Computed values

crystal, space group, functional, result
Y2ScGe2, Immm, r2SCAN meta-GGA, mean atomic volume 23.2 Å^3/atom
CsFeF3, C2/c, r2SCAN+U, bulk modulus 57 GPa
In6GaSn5, Immm, r2SCAN meta-GGA, imaginary part of the interband dielectric function at 0.5 eV 210; imaginary part of the interband dielectric function at 0.75 eV 166; imaginary part of the interband dielectric function at 1 eV 109; imaginary part of the interband dielectric function at 1.25 eV 68; imaginary part of the interband dielectric function at 1.5 eV 45; imaginary part of the interband dielectric function at 2 eV 21
Cs3In2F9, P-3m1, r2SCAN meta-GGA, calculated lowest direct bandgap 4.86 eV